Calculated properties

crystal, space group, case, method, electronic DOS in a window of about ±0.2 eV centered on the Fermi energy [states/eV per atom]
cubic NbN, #221, on the lattice of NbO, DFT-LDA, 0.778
monoclinic V₅Pt, #12, on the lattice of Ta5Pt, r²SCAN+SOC, 1.074